- TiV5 (space group C2/m), (201) surface: r2SCAN workfunction 3.7 eV
- Au7CdAl2 (116) (space group I4/mmm): r2SCAN workfunction 4.7 eV
- Re2Be (101) (space group I4/mcm): r2SCAN workfunction 4.7 eV
- Zr21S8 (001) (space group I4/m): r2SCAN workfunction 3.1 eV
- Fe13Ge2 (space group C2/m), (20-1) surface: r2SCAN workfunction 4.0 eV
- Zr2CuGeSi3 (space group Cmcm), (041) surface: r2SCAN workfunction 4.8 eV
- TiPt2 (015) (space group Immm): r2SCAN workfunction 4.8 eV
- MnFeB (space group C2/m), (20-1) surface: r2SCAN workfunction 4.6 eV
- Hf4GaN2 (023) (space group Cmcm): r2SCAN workfunction 3.5 eV
- L10 NiPt (100) (space group P4/mmm): r2SCAN workfunction 4.8 eV
- C15 CaPt2 (311): r2SCAN workfunction 3.7 eV
- L10 iron palladium (110): r2SCAN workfunction 4.5 eV